[LAK on r2SCAN geometries] amorphous InGaZnO4 with a low mass density of 5.24 g cm⁻³, O atom (bonded to 3 Ga; 3.57 Å from the defect) at interstitial H (charge -1; as H on metal; nearest metals In at 1.9 Å, In at 2.1 Å, Ga at 3.1 Å, Ga at 3.1 Å and Zn at 3.4 Å) (remark: such values missed their lab check; a learned potential made the glass; usually not the lowest form at this charge): C_Q (e²qQ/h) of ¹⁷O = 5.80 MHz
[ωB97M-V/SMD//B3LYP-D4] cleavage of the Hf–O bond of HfF3–OSi(OH)3, a molecular model of hafnium silicate, by H2O2 in aqueous solution with retention of the O–O linkage, plus 3 explicit H2O, etchant conc. 1 M, route beginning with attachment of the incoming group to the metal (remark: this method missed its lab check; includes the metal's uptake of water; the metal may hold too few waters; forms with a further bridge, which can be much lower, were left out): ΔGRC relative to isolated reactants (T = 25 °C) = -80.5 kJ/mol, Gibbs free energy of the first transition state (Hf-O bond formation) relative to the separated reactants at 25 °C = -55.8 kJ/mol, ΔG of the first intermediate (bond unbroken, new non-aqua ligand on the metal) vs. separated reactants at 25 °C = -69.1 kJ/mol, TS2 free energy vs. free reactants (2 H transfers, 25 °C) = -28.5 kJ/mol, Gibbs free energy of the second intermediate (bond intact, new non-water ligand on the metal) relative to the separated reactants at 25 °C = -63.0 kJ/mol, TS3 free energy vs. free reactants (Hf-O bond rupture, 25 °C) = -20.2 kJ/mol
[r2SCAN+rVV10] monoclinic (P21/c) ZrO2 with Y on 6.25% of the cation sites and Nb on 6.25% of the cation sites, stress-free, one quasi-random Zr28Y2Nb2O64 cell: mean Y charge state from Bader partitioning, positive for electron loss = 2.24 e, mean Zr charge state from Bader partitioning, positive for electron loss = 2.68 e, mean Nb charge state from Bader partitioning, positive for electron loss = 2.88 e, mean O charge state from Bader partitioning, positive for electron loss = -1.33 e
[PBEsol ΔSCF on HSE06 geometries] SiO2/4H-SiC(11-20) system with nitrogen incorporation, O atom (bonded to 2 Si at 1.62 to 1.63 Å with an angle of 130°; 0.6 Å into the amorphous SiO2 from the interface) in a stack (remark: atoms' shifts narrowly missed their lab check; one small model of the interface): oxygen 1s binding energy minus its average over the interior of the amorphous SiO2 layer = -0.55 eV, initial-state component of the oxygen 1s chemical shift from the mean peak position inside the amorphous SiO2 = -0.01 eV, total minus initial-state O 1s core-level shift (both relative to the mean line inside the amorphous SiO2) = -0.54 eV
[PBE0-D3(BJ)/SMD//B3LYP-D4] Si-O bond breaking by H2O, with assistance from H2SO4, in the water-solvated Si(OH)3-OSi(OH)3 cluster model of SiO2, explicit solvation by 3 extra waters, 1 molar etchant in preassociated form, associative channel (remark: this method missed its lab check): Gibbs free energy barrier at 25 °C (largest rise from the reactants or any preceding minimum) = 76.3 kJ/mol, log10 of the per-bond transition state theory rate in s⁻¹ at 25 °C with 1 M preformed etchant complex = -0.6
[HSE06 ΔSCF on r2SCAN+rVV10 geometries] α-cristobalite SiO2(101) with 4.9 single silanols per nm², C atom (in C2H5Cl3Mo; bonded to 3 H and C) of the adsorbed product of the step O-MoCl4* + BEt3 → O-MoEtCl3* + BEt2Cl (earlier: MoCl5 binds at O-H and loses Cl as HCl), coverage 0.61 per nm² (remark: its lab check passed, but had no case like this; the product may have lower forms): C 1s XPS binding energy referred to the vacuum level of the surface before adsorption and calibrated to a single measured peak = 290.59 eV
[r2SCAN+rVV10//rev-vdW-DF2] surface reaction CCHCHCHCC(ads) + O(ads) → CCCHCHCC(ads) + OH(ads) on Mo(321) (remark: the same calculation in rev-vdW-DF2 missed its lab check): E_act vs. separately adsorbed reactants = 1.70 eV
[HSE06 hybrid DFT] NiSiZr [Pnma, orthorhombic], r2SCAN cell and atomic positions, with c > a > b: a-axis ρ₀λ figure of merit in the constant-mean-free-path approximation = 181 ×10⁻¹⁶ Ω m², (ρ₀λ)_b, constant mean free path = 91.7 ×10⁻¹⁶ Ω m², c-axis ρ₀λ figure of merit in the constant-mean-free-path approximation = 142 ×10⁻¹⁶ Ω m², ratio λ/⟨σ⟩ of mean free path to direction-averaged conductivity (constant λ) = 128 ×10⁻¹⁶ Ω m²
[r2SCAN with semicore states] gallium zinc oxide (amorphous, 5 Ga per 1 Zn), Ga atom (bonded to 4 O at 1.82 to 1.85 Å), no defects, quench #1 (remark: such values missed their lab check; a learned potential made the glass): ⁷¹Ga quadrupole coupling constant (C_Q) = 19.0 MHz
[TASK on r2SCAN geometries] Zn-site-doped ZnO (P63mc, [Sc]/([Sc]+[Zn]) = 6.25%, N_Sc = 2.6×10²¹ cm⁻³), non-SOC calculation, ordered array of neutral impurities, host at its undoped r2SCAN lattice constants (remark: not checked against measurements): ΔE_VBM (doped minus undoped, host cores aligned) = -0.002 eV, valence-band-edge spectral weight after doping = 75 %, percentage contribution of scandium to the valence band maximum (VBM) = 0.1 %, CBM shift upon doping, with host-core alignment = -0.049 eV, conduction-band-edge spectral weight after doping = 97 %, projection of the CBM state onto Sc = 1.9 %
[scalar-relativistic MP2] an isolated pair of neutral F and Co atoms, lowest electronic state found, relative to the separate atoms (remark: not checked against measurements): interaction energy at a separation of 0.9 Å = 48.69 eV, interaction energy at a separation of 1 Å = 27.38 eV, interaction energy at a separation of 1.1 Å = 14.09 eV, interaction energy at a separation of 1.2 Å = 5.720 eV, interaction energy at a separation of 1.3 Å = 0.641 eV, interaction energy at a separation of 1.4 Å = -2.274 eV
[ωB97M-V//ωB97X-D3(BJ)] gaseous TiH, name: titanium monohydride (remark: not checked against measurements): ionization energy without geometry relaxation = 6.52 eV, adiabatic ionization potential = 6.50 eV, EA (vertical) = 0.65 eV, EA_ad = 0.67 eV, vertical photodetachment energy of the anion = 0.71 eV